Simulation summary

harmonic transition-state theory on rev-vdW-DF2 gives SiCH3* → CH3* + Si* on Mo(110) (remark: this method missed its lab check on barriers) a log10 of the forward rate constant in s⁻¹ (200 °C) of 0.0, a log10 of the forward rate constant in s⁻¹ (300 °C) of 2.1, a log10 of the forward rate constant in s⁻¹ (400 °C) of 3.6 and a log10 of the backward rate constant in s⁻¹ (300 °C, per site at unit coverages) of 2.5.